| crystal | space group | case | method | remark | result |
|---|---|---|---|---|---|
| Mn2PtPdNi2 | #123 | - | rev-vdW-DF2 | - | density of states within about 0.2 eV of the Fermi energy 1.039 states/eV per atom; spin polarization near the Fermi level -22.01 %; highest spin moment of any atom 3.570 μB |
| Mo3Ru4Co | #35 | - | HSE | - | density of states within about 0.2 eV of the Fermi energy 0.622 states/eV per atom; Hill shear modulus 121.2 GPa; Hill Young's modulus E_H 320.7 GPa; VRH Poisson's ratio 0.323; isotropic aggregate V_P 6.392 km s⁻¹; S-wave velocity of the polycrystalline material 3.267 km s⁻¹ |
| vanadium(IV) telluride (VTe2) | #160 | - | LDA | doubtful: differences from other cells or methods may come from unequal k-meshes, smearings or other settings | density of states within about 0.2 eV of the Fermi energy 0.764 states/eV per atom; spin polarization near the Fermi level -23.66 %; highest spin moment of any atom 0.593 μB |
| BaCoGa6 | #123 | at a pressure of 5 GPa | r²SCAN | - | density of states within about 0.2 eV of the Fermi energy 0.431 states/eV per atom |
| Al8Pb | I4/mmm | on the lattice of Al8Ge | SCAN+rVV10 | - | density of states within about 0.2 eV of the Fermi energy 0.389 states/eV per atom |
| Sr2Ni2As2N | #12 | +2% axial strain in the [001] direction | r2SCAN-L | - | density of states within about 0.2 eV of the Fermi energy 0.626 states/eV per atom |
| HfTiGe | #189 | - | r²SCAN | - | density of states within about 0.2 eV of the Fermi energy 0.475 states/eV per atom |
| AlIn2N2P | #156 | - | r²SCAN | - | density of states within about 0.2 eV of the Fermi energy 0.091 states/eV per atom |